SnInAg9Au [Pm] / r2SCAN / density of electronic states g(E) within roughly 0.4 eV on either side of the Fermi level 0.279 states/eV per atom
Fe7NiB4 [Cmm2] / r2SCAN / density of electronic states g(E) within roughly 0.4 eV on either side of the Fermi level 0.488 states/eV per atom / spin polarization ratio near the Fermi energy -40.98 % / largest local magnetic moment (spin contribution) 2.434 Bohr magnetons